Computed values

| crystal | space group | method | result |
|---|---|---|---|
| AlGa4Mg2 | I4/mmm | r²SCAN | shear modulus G 35.6 GPa; elastic modulus 90.2 GPa; Poisson's coefficient ν 0.27; ρ 4.50 g cm⁻³; K 64.2 GPa; universal elastic anisotropy (AU) 0.18 |
| C10H9Mo2N3O8 | P-1 | r2SCAN+rVV10 | formation energy relative to the convex hull 199 meV atom⁻¹; cohesive energy per atom 5.26 eV per atom; ρ 2.43 g cm⁻³ |